First-principles data

Compound, Symmetry, Method, Calculated absolute offset of the optical energy gap from 3.1 eV [eV]
zinc imide, Cc, derived from G0W0 with the Wannier-Mott model (from r2SCAN), 0.69
CaTi2N2Cl4, C2/m, derived from G0W0 with the Bethe-Salpeter equation (from r2SCAN), 0.39